| crystal | symmetry | method | E$_f$ [eV per atom] |
|---|---|---|---|
| ScMnCoSi$_2$ | I-4m2 | DFT (r2SCAN) | -0.62 |
| CuAlSnSe$_4$ | I-4 | r2SCAN+rVV10 | -0.60 |